Computed values

compound, space group, theory, incompressibility [GPa]
LaPd₃Zn₂, P6/mmm, r2SCAN, 122
CsHoCoSe3, Cmcm, r2SCAN+rVV10, 30